DFT results

| Formula | Symmetry | Theory | Calculated band gap [eV] |
|---|---|---|---|
| Cu8Cd3PdSn4Te8Se8 | Imm2, #44 | HSE | 0.0 |
| Pt5Cu | C2/m, #12 | r²SCAN | 0.0 |